Computed values

## kesterite copper magnesium tin selenide, Se vacancy defect, in the growth regime where the defect forms most readily
r2SCAN with HSE06 band edges results
remark: further charges may be stable
E_f(q = 0, EF = E_VBM): 1.44 eV